DFT results

| formula | system | theory | remark | result |
|---|---|---|---|---|
| HfO₂(-111) (monoclinic, hydroxylated, 2.3 terminal OH nm⁻² + 2.3 bridging OH nm⁻²) | surface Hf atom (bonded to 6 O, and to F of the adsorbate; 1.9 Å below the adsorbate-free surface's top heavy atom) beside intact adsorbed CHF3, 0.76 nm⁻² coverage | r2SCAN ΔSCF on r2SCAN+rVV10 geometries | its lab check passed, but had no case like this; its calibration, in a metal, may not carry over; less sure for a transition metal in a compound | Hf 4f7/2 BE (vs. E_vac of the adsorbate-free surface, one-point calibration to experiment) 21.57 eV |
| (101) surface of α-cristobalite SiO₂ with a single-silanol density of 4.9 nm⁻² | Hf atom (in C8H21HfN2; bonded to H and 2 N, and to 2 O of the surface) of the adsorbed product of the step O-Hf(NEt2)3* → O-HfH(NEt2)2* + EtN=CHMe (earlier: Hf(NEt2)4 binds at O-H and loses NEt2 as HNEt2), 0.61 nm⁻² coverage | r2SCAN ΔSCF on r2SCAN+rVV10 geometries | its lab check passed, but had no case like this; its calibration, in a metal, may not carry over; the product may have lower forms; less sure for a transition metal in a compound | Hf 4f7/2 BE (vs. E_vac of the adsorbate-free surface, one-point calibration to experiment) 20.87 eV |
| (100) surface of Si₀.₅Ge₀.₅ with each dimer capped by OH at silicon and H at germanium, the groups alternating sides along the row | Hf atom (in C6H18HfN3; bonded to 3 N, and to O of the surface) of the adsorbed product of the step O-H* + Hf(NMe2)4 → O-Hf(NMe2)3* + HNMe2, 0.82 nm⁻² coverage | r2SCAN ΔSCF on r2SCAN+rVV10 geometries | its lab check passed, but had no case like this; one random arrangement of the alloy; its calibration, in a metal, may not carry over; the product may have lower forms; less sure for a transition metal in a compound | Hf 4f7/2 BE (vs. E_vac of the adsorbate-free surface, one-point calibration to experiment) 19.74 eV |
| bare TiN(100) | Hf atom (bonded to 4 O, and to N of the surface) of intact adsorbed Hf(OMe)4, coverage 0.86 per nm² | RPBE ΔSCF on r2SCAN+rVV10 geometries | its lab check passed, but had no case like this; its calibration, in a metal, may not carry over; less sure for a transition metal in a compound | BE(Hf 4f7/2) relative to the Fermi edge with single-line experimental calibration 15.78 eV |
| β-Si₃N₄ (0001) facet functionalized with NH₂ at 6.0/nm² and NH at 6.0/nm² | Hf atom (bonded to 4 O, and to N of the surface) of intact adsorbed Hf(OMe)4, 0.67 nm⁻² coverage | PBEsol ΔSCF on r2SCAN+rVV10 geometries | its lab check passed, but had no case like this; its calibration, in a metal, may not carry over; less sure for a transition metal in a compound | Hf 4f7/2 BE (vs. E_vac of the adsorbate-free surface, one-point calibration to experiment) 19.85 eV |
| Ge(100)-(2×1), with one OH and one H on each dimer, and every OH on the same side of the row | Hf atom (in C6H18HfN3; bonded to 3 N, and to O of the surface) of the adsorbed product of the step O-H* + Hf(NMe2)4 → O-Hf(NMe2)3* + HNMe2, coverage 0.78 per nm² | r2SCAN ΔSCF on r2SCAN+rVV10 geometries | its lab check passed, but had no case like this; its calibration, in a metal, may not carry over; the product may have lower forms; less sure for a transition metal in a compound | Hf 4f7/2 BE (vs. E_vac of the adsorbate-free surface, one-point calibration to experiment) 19.90 eV |
| bare hexagonal La2O3(0001) | Hf atom (in Cl3Hf; bonded to 3 Cl, and to 2 O of the surface) of the adsorbed product of the step HfCl4 → HfCl3* + Cl*, coverage 0.83 per nm² | r2SCAN ΔSCF on r2SCAN+rVV10 geometries | its lab check passed, but had no case like this; its calibration, in a metal, may not carry over; the product may have lower forms; a little less sure, as it converged slowly; less sure for a transition metal in a compound | Hf 4f7/2 BE (vs. E_vac of the adsorbate-free surface, one-point calibration to experiment) 20.80 eV |
| hydroxylated rutile SnO2(110), with 4.7 terminal OH and 4.7 bridging OH per nm² | Hf atom (in Cl3Hf; bonded to 3 Cl, and to 2 O of the surface) of the adsorbed product of the step O-H* + HfCl4 → O-HfCl3* + HCl, 0.78 nm⁻² coverage | PBEsol ΔSCF on r2SCAN+rVV10 geometries | its lab check passed, but had no case like this; its calibration, in a metal, may not carry over; the product may have lower forms; less sure for a transition metal in a compound | Hf 4f7/2 BE (vs. E_vac of the adsorbate-free surface, one-point calibration to experiment) 21.53 eV |
| clean W(110) | Hf atom (in Br4Hf; bonded to 4 Br, and to 4 W of the surface) of reacted HfBr4 (split into Br2Hf (on W) and 2 × Br (on W)), 0.88 nm⁻² coverage | RPBE ΔSCF on r2SCAN+rVV10 geometries | its lab check passed, but had no case like this; its calibration, in a metal, may not carry over; other products may be lower; less sure for a transition metal in a compound | BE(Hf 4f7/2) relative to the Fermi edge with single-line experimental calibration 15.01 eV |
| ZrO₂(-111) (monoclinic, clean surface) | Hf atom (bonded to 4 Cl, and to 2 O of the surface) of intact adsorbed HfCl4, 0.75 nm⁻² coverage | PBEsol ΔSCF on r2SCAN+rVV10 geometries | its lab check passed, but had no case like this; partly dissociated, with a bond stretched by over 18%; its calibration, in a metal, may not carry over; less sure for a transition metal in a compound | Hf 4f7/2 BE (vs. E_vac of the adsorbate-free surface, one-point calibration to experiment) 21.70 eV |
| bare Si(111), with adatoms and rest atoms (2×2) | Hf atom (in Cl3Hf; bonded to 3 Cl, and to 2 Si of the surface) of reacted HfCl4 (split into Cl3Hf (on Si) and Cl (on Si)), coverage 0.65 per nm² | HSE06 ΔSCF on r2SCAN+rVV10 geometries | its lab check passed, but had no case like this; the real surface's full reconstruction is left out; its calibration, in a metal, may not carry over; other products may be lower; less sure, as electrons probably drifted into a level that the hole pulls down; less sure for a transition metal in a compound | Hf 4f7/2 BE (vs. E_vac of the adsorbate-free surface, one-point calibration to experiment) 20.87 eV |
| clean Ir(111) | Hf atom (in Cl3Hf; bonded to 3 Cl, and to 3 Ir of the surface) of the adsorbed product of the step HfCl4 → HfCl3* + Cl*, 0.98 nm⁻² coverage | PBEsol ΔSCF on r2SCAN+rVV10 geometries | its lab check passed, but had no case like this; its calibration, in a metal, may not carry over; the product may have lower forms; less sure for a transition metal in a compound | BE(Hf 4f7/2) relative to the Fermi edge with single-line experimental calibration 15.40 eV |